Computed values

Formula & Symmetry & Method & Frequency of the softest zone-centre optic mode with a machine-learning interatomic potential (negative when imaginary) [1/cm] & Highest zone-centre mode wavenumber from an ML force field neglecting LO/TO splitting [1/cm] & Lowest phonon frequency at cell-doubling wavevectors from a machine-learning potential (negative if imaginary) [1/cm] & Frequency of the most unstable phonon mode with a machine-learned interatomic potential (negative, or 0 if all modes are stable) [1/cm] & Highest phonon wavenumber calculated with a machine-learning force field [1/cm] & Average vibrational frequency calculated with a machine-learned force field [1/cm] \\
\hline
tetragonal AgBiOBr2 & P4/nmm & PET-MAD, harmonic (on a structure that the potential relaxed and DFT didn't) & 25 & 455 & 10 & 0 & 461 & 137 \\